Calculated properties

formula & symmetry & case & theory & remark & result & expt. \\
\hline
plumbous chloride & #225 & - & DFT-PBEsol & - & length of lattice vector a 6.913 angstrom; ρ 5.590 g/cm^3; mean nearest-neighbor separation 2.994 angstrom; smallest interatomic separation 2.994 angstrom & PbCl2 (orthorhombic, Pnma): density = 5.98 g/cm³ (298 K) \\
AgCu$_{3}$O$_{2}$ & #166 & - & DFT-PBE & doubtful & low-frequency dielectric constant 10.6 & - \\
potassium aluminium tetrafluoride & - & (100) thin film, ~7 Å thick, indexed on the ordered crystal's axes, outermost F replaced by Br & HSEsol & - & IP 7.88 eV & - \\
Si$_{3}$C & #115 & neutral point defect O$_{\mathrm{i}}$, supercell size: 32 atoms, chemical potential limit: Si-rich & DFT-PBE & - & defect formation energy -2.36 eV & - \\
Ti4CN3 & R-3m & (11-20) surface, 6.0 Å film & DFT (LDA) & - & DOS within ~0.2 eV of E$_{F}$ 0.545 states/eV per atom & - \\
hexagonal La2O3 & P-3m1 & - & DFT-PBEsol & - & length of lattice vector a 3.906 angstrom; cell length c 6.040 angstrom & a = 3.937, c = 6.13 Å (hexagonal) \\
GeSn2N4 & Pm & - & SevenNet-l3i5+D3(BJ) (machine-learned potential) & - & volume per atom 15.1 Å³ per atom & - \\
Bi$_{3}$SbS$_{2}$Te$_{4}$ & #8 & (010)-oriented surface, film thickness 8.4 Å & BLYP & - & IP 4.25 eV & - \\
InScN$_{2}$ & - & (110) thin film, approx. thickness: 9 Å, orientation: {100} (parent cubic basis), substitution: Al for outermost Sc & DFT-PBEsol & - & IP 4.37 eV & - \\
LiAlO2 & P41212 & (001) surface, 4.7 Å film & RPBE & - & IP 5.97 eV & - \\
wurtzite CdTe & P63mc & neutral Cd-on-Te antisite, 36-atom cell & mBJ & - & total spin magnetic moment of the cell 2 μB; maximum atom-resolved spin moment 0.136 μB & - \\
CdYCsSe$_{3}$ & #63 & neutral point defect Va$_{\mathrm{Cd}}$, 36-atom cell, μ$_{i}$ = μ$_{i}$(pure element) & DFT-PBEsol & - & defect formation energy 3.09 eV & - \\
Ga$_{5}$P$_{3}$As$_{2}$ & #160 & - & DFT-PBEsol & - & volume per atom 21.1 Å³ per atom & - \\
ZrVP & Pnma & (100) surface, 6.6 Å film & DFT (r2SCAN) & - & DOS within ~0.2 eV of E$_{F}$ 0.658 states/eV per atom & - \\
chlorargyrite (silver monochloride) & - & (001)-oriented surface, film thickness 16.6 Å & GLLB-SC & - & theoretical lowest direct bandgap 3.825 eV & bulk AgCl (Fm-3m): smallest direct gap = 5.15 eV (single crystal, direct transition at zone centre) \\
HfTiSn2O8 & P3m1 & - & DFT-PBEsol & - & formation energy -2.19 eV per atom & - \\
Sn$_{2}$SiGe$_{7}$ & #8 & neutral point defect Va$_{\mathrm{Sn}}$ (next to 4 Ge), 30-atom cell, μ$_{i}$ = μ$_{i}$(pure element) & DFT (r2SCAN) & - & defect formation energy 2.74 eV & - \\
SnSSe & #156 & 2D sheet, number of layers: 1 & PET-MAD-S 1.6 (machine-learned potential) & doubtful: it includes the strain energy of another functional's geometry & formation energy -0.43 eV per atom & - \\
Sb2Te3 & R-3m & neutral Sb-on-Te antisite (3-fold site), 35-atom cell, Te-rich & rev-vdW-DF2 & doubtful: it includes the strain energy of another functional's geometry & defect formation energy 0.80 eV & - \\
MnCdBrCl$_{3}$ & - & 2D sheet & DFT-PBEsol & - & maximum atom-resolved spin moment 4.427 μB; mixing energy relative to isostructural CdMnCl$_{4}$ and CdMnBr$_{4}$ sheets 1.223 meV per atom & - \\
SiSn & #194 & (0001)-oriented surface, H-passivated thin film, t = 20.7 Å & DFT-PBEsol & - & IP 4.46 eV & - \\
GeSiCSn & #160 & (11-20)-oriented surface, film thickness 5.7 Å & DFT (r2SCAN) & - & theoretical electronic band gap 0.00 eV & - \\
AgSb$_{2}$AlSe$_{5}$ & #156 & 2D sheet, 2-layer & DFT (LDA) & doubtful & electron work function 4.24 eV & - \\
Y$_{2}$SiGeO$_{7}$ & #8 & - & TPSS & - & volume per atom 13.7 Å³ per atom & - \\
GeSb$_{2}$Se$_{4}$ & #160 & 2D sheet, number of layers: 1 & RPBE & doubtful & IP 5.68 eV & - \\
PbCl2-type barium dichloride & - & (001)-oriented surface, film thickness 4.7 Å & DFT-PBEsol & - & theoretical lowest direct bandgap 5.826 eV & - \\
Sn$_{3}$SrBa$_{2}$O$_{9}$ & #164 & - & DFT (r2SCAN) & doubtful: it includes the strain energy of another functional's geometry & mixing energy relative to BaSnO$_{3}$ and SrSnO$_{3}$ in the Pm-3m structure 2.418 meV per atom & - \\
3C-SiC & F-43m & Ga substituting for Si, 1 in 27 & r2SCAN+D3(BJ)-ATM & doubtful: the moment doesn't fit the electron count, so bands are partly filled on this k-mesh & total spin magnetic moment of the cell 0.778 μB; maximum atom-resolved spin moment 0.055 μB & - \\
CoRh & #12 & (001)-oriented surface, film thickness 11.8 Å & SevenNet-0 (machine-learned potential) & - & surface formation energy 1.83 J/m2 & - \\
Sc2S2Se & I-4m2 & (100) surface, 9.4 Å film & DFT (r2SCAN) & - & surface formation energy 0.80 J/m2 & - \\
ZrHf$_{2}$S$_{6}$ & #162 & 2D sheet, 4-layer & PBE+D3(BJ) & - & IP 6.30 eV & - \\
In$_{4}$TeS$_{3}$ & - & 2D sheet & PBE+D3(BJ) & - & mixing energy relative to isostructural InS and InTe sheets 6.708 meV per atom & - \\